DFT results

Within r²SCAN, Fe migration by the interstitial mechanism in HfC (Fm-3m) is found to have a Bader charge on Fe at the saddle point of 0.20 e, a magnetic moment of Fe at the transition state of 1.99 Bohr magnetons, a relaxation volume at the saddle point of 18.4 Å^3, a minimum Fe-C distance at the transition state of 1.83 Å and a minimum Fe-Hf distance at the transition state of 2.16 Å.